Within r²SCAN, a Ga atom (bonded to 5 O; to 4 O without the defect; 3.81 Å from the defect) at interstitial H (charge -1; as H on metal; nearest metals Ga at 1.6 Å, Zn at 1.8 Å, Ga at 2.8 Å, Ga at 2.9 Å and Ga at 3.0 Å) in non-crystalline In–Ga–Zn oxide with [In]:[Ga]:[Zn] = 1:4:1 (remark: not checked against measurements; a learned potential made the glass; usually not the lowest form at this charge; without the cell's charged background, about 0.2 eV higher per unit of positive charge; with the core hole its sign may differ) is found to have an initial-state Ga 1s binding energy relative to the average for gallium in the defect-free film of 0.20 eV and an initial-state chemical shift of the Ga 1s XPS binding energy from the same atom's defect-free value of -0.04 eV. A Ga atom (bonded to 4 O; 3.82 Å from the defect) at an O vacancy with one H 4.0 Å away (charge +1; as H on metal; the missing O was bonded to 3 Ga; the metals nearest to the vacant site are Ga at 1.7 Å, Ga at 2.1 Å, Ga at 2.4 Å, Ga at 3.0 Å and Ga at 3.4 Å) in amorphous Ga-Zn oxide (Ga:Zn = 5:1) was studied in r²SCAN (remark: not checked against measurements; a learned potential made the glass; includes a lasting rearrangement of the glass; without the cell's charged background, about 0.2 eV higher per unit of positive charge; with the core hole its sign may differ), where its initial-state Ga 1s binding energy relative to the average for gallium in the defect-free film equals -0.25 eV and its initial-state chemical shift of the Ga 1s XPS binding energy from the same atom's defect-free value equals -0.05 eV. A Ga atom (with a share of the trapped electrons; neighbours O at 1.90, 1.93 and 1.97 Å; nearest metal Ga at 2.50 Å; 1.87 Å from the defect) at an O vacancy holding one H (charge -1; as H on metal; the missing O was bonded to 3 Ga; nearest metals Ga at 1.7 Å, Ga at 1.9 Å, Ga at 2.1 Å, Ga at 3.1 Å and Ga at 3.3 Å) in amorphous Ga2O3 was studied in r²SCAN (remark: not checked against measurements; a learned potential made the glass; metals trap two of the electrons; includes a lasting rearrangement of the glass; without the cell's charged background, about 0.2 eV higher per unit of positive charge; with the core hole its sign may differ), where its initial-state Ga 1s binding energy relative to the average for gallium in the defect-free film equals 0.19 eV and its initial-state chemical shift of the Ga 1s XPS binding energy from the same atom's defect-free value equals 0.39 eV. Within r²SCAN, a Ga atom (bonded to 4 O; 3.99 Å from the defect) at interstitial H (charge -1; as a hydroxyl; nearest metals Ga at 2.4 Å, Zn at 2.4 Å, Zn at 2.5 Å, Ga at 3.0 Å and Ga at 3.4 Å) in amorphous Ga-Zn oxide (Ga:Zn = 2:1) (remark: not checked against measurements; a learned potential made the glass; metals trap two of the electrons; includes a lasting rearrangement of the glass; without the cell's charged background, about 0.2 eV higher per unit of positive charge; with the core hole its sign may differ) is found to have an initial-state Ga 1s binding energy relative to the average for gallium in the defect-free film of -0.19 eV and an initial-state chemical shift of the Ga 1s XPS binding energy from the same atom's defect-free value of -0.08 eV. A Ga atom (neighbours O at 1.85, 1.87 and 1.88 Å; H at 1.55 Å; nearest metal Ga at 2.95 Å; 1.55 Å from the defect) at an O vacancy holding two H (charge 0; as two H on metals; the missing O was bonded to 1 In, 2 Ga and 1 Zn; nearest metals Ga at 2.0 Å, Ga at 2.2 Å, In at 2.3 Å, Zn at 2.8 Å and Ga at 3.4 Å) in non-crystalline In–Ga–Zn oxide with [In]:[Ga]:[Zn] = 2:3:1 was studied in r²SCAN (remark: not checked against measurements; a learned potential made the glass; with the core hole its sign may differ), where its initial-state Ga 1s binding energy relative to the average for gallium in the defect-free film equals -0.07 eV and its initial-state chemical shift of the Ga 1s XPS binding energy from the same atom's defect-free value equals 0.01 eV. A Ga atom (with a share of the trapped electrons; neighbours O at 1.86, 1.95 and 1.97 Å; nearest metal In at 2.62 Å; 1.04 Å from the defect) at an O vacancy (charge 0; the missing O was bonded to 2 In and 2 Ga; nearest metals Ga at 1.0 Å, Ga at 2.2 Å, In at 2.2 Å, In at 2.8 Å and Ga at 3.2 Å) in amorphous In-Ga oxide (In:Ga = 1:5) was studied in r²SCAN (remark: not checked against measurements; a learned potential made the glass; with the core hole its sign may differ), where its initial-state Ga 1s binding energy relative to the average for gallium in the defect-free film equals 0.30 eV and its initial-state chemical shift of the Ga 1s XPS binding energy from the same atom's defect-free value equals 0.14 eV. Within r²SCAN, a Ga atom (bonded to 4 O; 3.44 Å from the defect) at an O vacancy holding one H (charge -1; as H on metal; the missing O was bonded to 1 In and 2 Ga; nearest metals Ga at 1.7 Å, Ga at 2.1 Å, Ga at 2.5 Å, In at 3.2 Å and In at 3.4 Å) in non-crystalline In–Ga–Zn oxide with [In]:[Ga]:[Zn] = 1:2:1 (remark: not checked against measurements; a learned potential made the glass; metals trap two of the electrons, and in HSE06 such forms are almost never as stable as charge +1; includes a lasting rearrangement of the glass; without the cell's charged background, about 0.2 eV higher per unit of positive charge; with the core hole its sign may differ) is found to have an initial-state Ga 1s binding energy relative to the average for gallium in the defect-free film of 0.18 eV and an initial-state chemical shift of the Ga 1s XPS binding energy from the same atom's defect-free value of -0.07 eV.